| formula | symmetry | theory | result |
|---|---|---|---|
| LiYPdGe | F-43m | r2SCAN+SOC | spin-splitting energy ΔE (VB) 15 meV; conduction-band spin splitting Δc 0.00 meV |
| SrBi2O4 | R-3m | r2SCAN+SOC | spin-splitting energy ΔE (VB) 0.00 meV; valence-band spin-splitting strength αv 0.00 eV Å; conduction-band spin splitting Δc 0.00 meV; conduction-band spin-splitting coefficient α 0.00 eV Å |
| NbO2F | Ima2 | r2SCAN+SOC | spin-splitting energy ΔE (VB) 0.00 meV; conduction-band spin splitting Δc 0.00 meV; conduction-band spin-splitting coefficient α 0.15 eV Å |
| TlSeO2F | P2_1/m | r2SCAN+SOC | spin-splitting energy ΔE (VB) 0.00 meV; valence-band spin-splitting strength αv 0.00 eV Å; conduction-band spin splitting Δc 0.00 meV; conduction-band spin-splitting coefficient α 0.00 eV Å |
| KY(NH2)4 | C2/c | r2SCAN+SOC | spin-splitting energy ΔE (VB) 0.00 meV; valence-band spin-splitting strength αv 0.00 eV Å; conduction-band spin splitting Δc 0.00 meV; conduction-band spin-splitting coefficient α 0.00 eV Å |
| MgAl2O4 | R3m | r2SCAN+SOC | spin-splitting energy ΔE (VB) 0.00 meV; conduction-band spin splitting Δc 0.00 meV |
| K2Cd2(SO4)3 | P2_12_12_1 | r2SCAN+SOC | spin-splitting energy ΔE (VB) 0.00 meV; conduction-band spin splitting Δc 0.00 meV |
| MgTe | I4/m | r2SCAN+SOC | spin-splitting energy ΔE (VB) 0.00 meV; valence-band spin-splitting strength αv 0.00 eV Å; conduction-band spin splitting Δc 0.00 meV; conduction-band spin-splitting coefficient α 0.00 eV Å |
| MgCdSeS | R3m | r2SCAN+SOC | spin-splitting energy ΔE (VB) 0.00 meV; conduction-band spin splitting Δc 0.00 meV; conduction-band spin-splitting coefficient α 0.11 eV Å |
| Cs3RbHg2Sn2 | Pm | r2SCAN+SOC | spin-splitting energy ΔE (VB) 5 meV; valence-band spin-splitting strength αv 0.11 eV Å; conduction-band spin splitting Δc 30 meV; conduction-band spin-splitting coefficient α 0.22 eV Å |
| LiVOsGe | F-43m | r2SCAN+SOC | spin-splitting energy ΔE (VB) 15 meV; valence-band spin-splitting strength αv 0.29 eV Å; conduction-band spin splitting Δc 0.00 meV |
| C9H18Cl2N6OS | P-1 | r2SCAN+SOC | spin-splitting energy ΔE (VB) 0.00 meV; valence-band spin-splitting strength αv 0.00 eV Å; conduction-band spin splitting Δc 0.00 meV; conduction-band spin-splitting coefficient α 0.00 eV Å |